{"formula": "As substituting for Si at the (211) twin boundary in C11b WSi2", "case": "substituting for Si 2.0 Å from the boundary plane, one solute atom per 0.85 nm²", "xc": "r²SCAN", "remark": "not checked against measurements", "solute segregation energy, referenced to a substitutional site in bulk WSi2 (negative values favour segregation) [eV]": -0.01}